* HfMo3N4 (Pm-3m): DFT (r2SCAN) volume 10.5 Å³ per atom
* Cu2 Ni1 Pt1 (Pmm2): DFT (LDA) density of states within about 0.4 eV of the Fermi level 1.159 states/eV per atom, spin polarisation near the Fermi level -4.04 %, largest spin moment on one atom 0.068 μB
* Cl2 Cs1 I1 Li2 (P21/m): DFT-PBEsol bulk modulus 8 GPa
* Pb5 Pt6 Sn1 (R32), under biaxial strain of -0.75% in the (0001) plane: DFT (r2SCAN) volume 21.7 Å³ per atom
* anti-Ruddlesden–Popper Ca4Bi2O: PBE0 theoretical smallest direct gap 2.455 eV
* S1 Te1 Zn2 (P-4m2), under uniaxial strain of -0.8% in the [001] direction: hybrid DFT (HSE06) theoretical smallest direct gap 1.941 eV
* Na2 Rb1 Se4 Ta1 (I-42m), at 2 GPa: DFT (r2SCAN) (remark: without LO-TO splitting) highest zone-center phonon 281 cm⁻¹
* C1 Ca2 Cd1 Ir1 (P4/mmm), in the Ca2IrAgC lattice: SOGGA theoretical band gap 0.00 eV